At the one-shot HSE06 on r2SCAN+rVV10 orbitals and geometries level, a free-standing (011) film of 8 cation layers cut from polar orthorhombic (Pca21) HfO2 (polar axis c, with 4 H2O taken up on each face per 37 Å² cell) (remark: the same calculation in r2SCAN+rVV10 missed its lab check; includes the effect of the field from its faces' net charge; rough, as the bare film leaves this phase) shows an energy change from the bare film (per H2O taken up, negative if favorable) of -0.876 eV.
According to PBEsol on r2SCAN+rVV10 geometries, a free-standing (100) film of 8 cation layers cut from tetragonal (P42/nmc) Hf0.5Zr0.5O2 (indexed on a 3.6 × 3.6 × 5.2 Å cell, Hf and Zr in alternate planes, with 4 H2O taken up on each face per 37 Å² cell) (remark: the same calculation in r2SCAN+rVV10 missed its lab check; rough, as the bare film leaves this phase) has an energy change from the bare film (per H2O taken up, negative if favorable) of -1.035 eV.
At the HSE06 on r2SCAN+rVV10 geometries level, a free-standing (100) slab of polar orthorhombic (Pca21) ZrO2 with 2 cation layers (c as the polar axis, 2 O removed from each side per 26 Å² cell, 2 F added for every O removed) (remark: not checked against measurements; rough, as the bare film leaves this phase) shows an energy change from the bare film (per O replaced by 2 F, taking up HF and giving off H2O, negative if favorable) of -1.855 eV.